First-principles data

1. (100) orthorhombic ordered Ga0.2Al0.8As surface (space group Imm2, No. 44), 6.1-Å-thick slab: HSE06@PBE computed band gap 0.9 eV